[MACE-MPA-0 (machine-learned potential)] intermetallic CoIn (space group P6/mmm), gallium atom occupying an indium lattice site (GaIn) (site 2 of 2), 1 in 18: substitution energy = -0.5 eV
[r2SCAN+D3(BJ)] Ba2SrReO6 (space group C2/m) (remark: doubtful: it includes the strain energy of another functional's geometry): formation enthalpy = -2.7 eV per atom
[r2SCAN] intermetallic Sr2AuZn3 (space group Fmmm), neutral gold vacancy (VAu), 36-atom cell, from the pure elements: E_form = 1.8 eV
[BEEF-vdW] lanthanum ruthenium nickel arsenide (LaRuNiAs2) (space group P4/nmm), (100)-oriented surface, 6.4 Å film: work function φ = 4.1 eV
[r2SCAN] Ca2MgIn6 (space group P-3m1), (11-20) surface, 9.6 Å film: DOS near E_F (about ±0.2 eV) = 0.519 states/eV per atom
[vdW-DF-C09] intermetallic CoPdAu2In (space group P3m1): DOS near E_F (about ±0.4 eV) = 1.044 states/eV per atom, largest atomic spin magnetic moment = 1.855 μB
[LAK] calcium palladium sulfide (CaPd3S4) (space group Pm-3n), neutral calcium vacancy (VCa), 32-atom cell (remark: doubtful: the moment doesn't fit the electron count, so bands are partly filled on this k-mesh): net spin magnetisation per cell = 1.343 μB, largest atomic spin magnetic moment = 0.066 μB
[HSE06+D3(BJ)] NbOBrI2 (space group C2), neutral oxygen vacancy (VO), 30-atom cell, from the pure elements (remark: doubtful: it includes the strain energy of another functional's geometry): E_form = 4.6 eV